Calculated properties

crystal; symmetry; theory; volume [Å³/atom]
rhombohedral intermetallic CsBa2PtAg4; R-3m, rhombohedral; r²SCAN; 32.4
orthorhombic Hf5Ge3Si; Pnma, orthorhombic; r²SCAN; 18.4